Calculated properties

amorphous In-Ga-Zn-O (In:Ga:Zn = 1:1:2), O atom (bonded to 2 Ga and 2 Zn; 3.64 Å from the defect) at an O vacancy holding one H (charge -1; as H on metal; the missing O was bonded to 1 In and 2 Zn; nearest metals Zn at 1.6 Å, Zn at 1.9 Å, In at 2.0 Å, Zn at 3.0 Å and Zn at 3.1 Å); LAK on r2SCAN geometries (remark: such values missed their lab check; a learned potential made the glass; it may ionize in a larger cell; metals trap two of the electrons, and in HSE06 such forms are almost never as stable as charge +1); nuclear quadrupole coupling constant C_Q of ¹⁷O: 4.75 MHz
gas-phase DI process e⁻ + Ru(O2CH)3 → 2e⁻ + Ru(O2CH)2⁺ + O2CH; B2GP-PLYP-D3(BJ)//ωB97X-D3(BJ) (remark: not checked against measurements); Eth (thermochemical, 0 K): 11.98 eV
amorphous In-Zn oxide (In:Zn = 1:5), Zn atom (neighbours O at 1.89, 1.98 and 2.20 Å; H at 1.58 Å; nearest metal Zn at 2.56 Å; 1.58 Å from the defect) at an O vacancy holding two H (charge 0; as two H on metals; the missing O was bonded to 1 In and 3 Zn; nearest metals Zn at 2.0 Å, Zn at 2.1 Å, In at 2.4 Å, Zn at 2.6 Å and Zn at 2.6 Å); LAK ΔSCF on r2SCAN geometries (remark: not checked against measurements; a learned potential made the glass); ΔBE(Zn 2p) relative to the Zn mean in the defect-free film: 0.28 eV
H-adsorbed TiN(100) (θ = 16.8 H/nm², initially adsorbate-free surface), 0.71 nm² cell; r2SCAN+rVV10 (remark: a rebuilt layer, which a real surface needn't reach; from a provisional projection); mean ICOHP of the intact Ti–N back bonds before modification, for surface Ti bonded to 1 H of the added atoms: -3.35 eV; final-state average ICOHP of the unbroken back bonds to N of surface Ti atoms having 1 added H neighbors: -3.26 eV
a-HfO2/a-Al2O3 stack, O atom (bonded to 2 Al at 1.85 to 1.91 Å and 2 Hf at 2.16 to 2.24 Å; 0.2 Å into the amorphous HfO2 from the interface) in a stack; HSE06 ΔSCF (remark: atoms' shifts narrowly missed their lab check; one small model of the interface); oxygen 1s binding energy minus its average over the interior of the amorphous HfO2 layer: 1.34 eV
a-SiO2 with an OH site density of 4.1 sites/nm², reaction [C6H6N]* + MoO2Cl2 → Cl* + [C6H6N]MoO2Cl at a full inhibitor layer of aniline (bound by aniline + OH* → C6H6N* + H2O; 3.4 per nm²), less one molecule per cell,, 1.45 nm² cell; rev-vdW-DF2//r2SCAN+rVV10 (remark: not checked against measurements; one patch of a glass that a learned potential made; the slab has a lower form); apparent activation energy relative to the separated reactants: 0.90 eV; transition-state energy relative to the adsorbed state: 1.48 eV; energy change of reaction from isolated reactants to adsorbed products: 0.01 eV; net reaction energy with reactants and products at infinite separation: 0.69 eV
gas-phase reaction SiCl(OMe)3 → Si(OMe)3 + Cl; a collision-limit estimate on r2SCAN-D4//PBE0-D3(BJ) (remark: not checked against measurements); log10 k∞ (s⁻¹), upper bound, 200 °C: -36.6; log10 k∞ (s⁻¹), upper bound, 300 °C: -27.2; log10 k∞ (s⁻¹), upper bound, 400 °C: -20.6
non-crystalline In-Ga oxide of metal composition In:Ga = 1:1, O atom (bonded to 1 In and 2 Ga at 1.87 to 2.24 Å), defect-free, quenched sample 3; r2SCAN (remark: such values missed their lab check; a learned potential made the glass); nuclear quadrupole coupling constant C_Q of ¹⁷O: 5.57 MHz; asymmetry ηQ of the quadrupole coupling tensor: 0.50
pentatitanium trisilicide [P63/mcm, No. 193], vacancy-mediated tungsten diffusion, on Ti's site, paired with a vacancy of Ti; PBEsol on r2SCAN geometries (remark: the same calculation in r2SCAN missed its lab check); diffusion activation energy at constant vacancy concentration: 3.06 eV
initially bare Ru(0001), after adsorbing 4.0 Cl per nm², 0.76 nm² cell; r2SCAN+rVV10; initial-state mean Bader charge of the surface ruthenium atoms that go on to bond 1 added Cl: -0.06 e; post-modification mean Bader charge of surface Ru bound to 1 added Cl: 0.10 e; average initial length of the Ru–Ru back bonds left unbroken by the modification, for surface Ru atoms that bond to 1 added Cl: 2.656 Å; mean Ru–Ru back-bond length after modification, intact back bonds of surface Ru bonded to 1 added Cl: 2.660 Å
amorphous Al2O3 with 7.2 OH per nm², reaction [C2H3O2]* + MoCl5 → Cl* + [C2H3O2]MoCl4* at a full inhibitor layer of acetic acid (bound by AcOH + OH* → C2H3O2* + H2O; 5.4 per nm²), 1.11 nm² cell; r2SCAN+rVV10 (remark: not checked against measurements; an unconfirmed saddle; one patch of a glass that a learned potential made; other bonds change too; the reference layer relaxed to a lower form; the slab has a lower form); apparent activation energy relative to the separated reactants: 0.96 eV; transition-state energy relative to the adsorbed state: 2.25 eV
zirconium diboride [P6/mmm, No. 191]; r2SCAN+rVV10 on rescaled r2SCAN geometries; enthalpy of formation: -1.09 eV atom⁻¹ [expt.: formation enthalpy -78 kcal/mol (hexagonal)]
GeAsSe [Pnna, No. 52], iodine replacing selenium (ISe), with the pure elements as reservoirs; r2SCAN+rVV10 with HSE06 band edges (remark: not checked against measurements); formation energy (EF = Eg/2): 1.02 eV; favored charge state for the Fermi level at the gap center: 1 e
clean GaP(110), reaction Ga(CH3)3(g) → Ga(CH3)2* + CH3* (dissociative adsorption; Ga(CH3)2 goes to the P atom and CH3 to the Ga atom) at two bonded surface atoms (bare Ga and bare P), 1.25 nm² cell; r2SCAN+rVV10 (remark: this method missed its lab check on barriers; no saddle was found; the barrier from the intact adsorbed state is unknown); activation barrier (from the start of the path): 0.00 eV
Ca adatom on Al2Ca(111) (C15 structure, Ca termination), top atoms shifted to the lowest form found in the cut's own cell; RPBE (remark: the same calculation in r2SCAN missed its lab check on pure metals' adatoms; this form of the face wouldn't be stable in equilibrium); migration energy: 0.25 eV; activation energy Q for diffusion, formation plus migration, at exact stoichiometry and 300 °C: 1.34 eV
copper–arsenic neutral-atom pair in isolation, lowest electronic state found; scalar-relativistic r2SCAN; highest occupied molecular orbital energy at a separation of 0.25 Å: -7.35 eV; highest occupied molecular orbital energy at a separation of 0.3 Å: -6.98 eV; highest occupied molecular orbital energy at a separation of 0.35 Å: -4.36 eV; highest occupied molecular orbital energy at a separation of 0.4 Å: -4.09 eV; highest occupied molecular orbital energy at a separation of 0.45 Å: -3.47 eV; highest occupied molecular orbital energy at a separation of 0.5 Å: -2.99 eV